Task: estimate the ωB97M-V/SMD//B3LYP-D4 with no outer waters result for the aqueous [Zr(C4H5NO4)(OH)2(H2O)2] complex (pentagonal bipyramidal, singlet, ligand bound by 1 amine N and 2 carboxyl O; ligand, in any protonation state: iminodiacetate).
Answer: greatest Zr–O_w Wiberg index among the water ligands 0.32